## trigonal ordered GaTe0.5S0.5 (P-3m1), atomically thin sheet, thickness of 2 layers
TM results
conduction-band effective mass: 0.19 m_0

## NdBr3 (Cmcm)
mTASK results
remark: doubtful: differences from other cells or methods may come from unequal k-meshes, smearings or other settings
conduction-band effective mass: 4.99 m_0

## LaAgMoWO8 (I-4)
LDA results
remark: doubtful
conduction-band effective mass: 1.77 m_0

## Cd3Zn3S2Te4 (Pm)
r²SCAN results
conduction-band effective mass: 0.12 m_0